DFT results

monoclinic BrCl2In (C2/m), +1.5% shear strain between [010] and [001] | r2SCAN+D3(BJ) (remark: without LO-TO splitting) | highest zone-center phonon frequency 282 cm-1
rhombohedral CdPb2S5Sn2 (R-3m), -0.75% biaxial strain in the (0001) plane | r2SCAN meta-GGA (remark: without LO-TO splitting) | highest zone-center phonon frequency 245 cm-1
rhombohedral AgBa2I6Tl (R3) | GGA-PBEsol (remark: without LO-TO splitting) | highest zone-center phonon frequency 101 cm-1
2H-vanadium ditelluride (P63/mmc) | rVV10 (remark: without LO-TO splitting) | highest zone-center phonon frequency 272 cm-1
YSc3Al4Ge4 (Cm) | r2SCAN meta-GGA (remark: without LO-TO splitting) | highest zone-center phonon frequency 351 cm-1
rhombohedral V2S3 (vanadium sesquisulfide) (R-3c) | GGA-PBEsol (remark: without LO-TO splitting) | highest zone-center phonon frequency 442 cm-1
tetragonal AuCuPt4 (P4/mmm) | PET-MAD-S 1.6 (machine-learned potential) (remark: without LO-TO splitting) | highest zone-center phonon frequency 227 cm-1
Cs2Li3At5 (C2/m), +1.2% biaxial strain in the (100) plane | r2SCAN meta-GGA (remark: without LO-TO splitting) | highest zone-center phonon frequency 282 cm-1